Calculated properties

Task: estimate the DFT (r2SCAN) result for the point defect Sn_B in Mg3BN3 [No. 123] (1 in 4).
Answer: total spin magnetic moment of the cell 1 μB and maximum site-projected spin moment 0.129 μB

Task: estimate the SevenNet-0 (machine-learned potential) result for the point defect Cu_Ca in MgCaLi2Cl6 [No. 146] (1 in 4).
Answer: substitutional energy 5.8 eV

Task: estimate the DFT (r2SCAN) result for the (110) surface of Sr2MgSn [Fm-3m] (8.5 Å film) (remark: doubtful).
Answer: vacuum work function 3.2 eV

Q: What does WC give for a (10-11) slab of Zn4Cu2Mg [No. 166] (10.8 Å film) (remark: doubtful: it includes the strain energy of another functional's geometry)?
A: The γ_surf is 1.6 J/m^2.

Task: estimate the vdW-DF-cx result for Ge3SnSiC3 [Cm] (remark: doubtful: it includes the strain energy of another functional's geometry).
Answer: enthalpy of mixing ΔH_mix from the Fmm2 end members Ge3Si2C3 and Ge3Sn2C3 -8.955 meV atom⁻¹

Task: estimate the DFT (r2SCAN) result for GaNb2C [No. 166].
Answer: lattice parameter along the a axis 3.149 Å and unit-cell edge length c 20.41 Å

Q: What does hybrid DFT (HSE06) give for In3AsS3 [Cm]?
A: The minimum atomic pair distance r_min is 2.396 Å.

Q: What does MACE-MPA-0 (machine-learned potential) give for a (010) slab of TiVLiSe4 [No. 8] (6.9 Å film)?
A: The γ_surf is 0.4 J/m^2.

Task: estimate the DFT (r2SCAN) result for AuNi [No. 129].
Answer: formation enthalpy 0.1 eV per atom

Q: What does DFT (r2SCAN) give for the point defect P_Te (site 1 of 5) in Cd5MgSeTe5 [No. 6] (1 in 10)?
A: The substitutional energy is 1.7 eV.

Q: What does DFT (r2SCAN) give for a slab cut parallel to the (10-11) plane of Co5Te6 (about 11 Å thick, with Se for the outermost Te)?
A: The electronic density of states near the Fermi level (within about 0.2 eV) is 0.742 states/eV per atom.

Task: estimate the DFT (r2SCAN) result for the neutral point defect V_Mg (next to 3 Rh) in CuRhMg2Ba4 [No. 187] (32-atom cell).
Answer: average outward breathing displacement of the defect's nearest neighbours 0.139 Å and maximum displacement of a host atom from its unrelaxed position 0.251 Å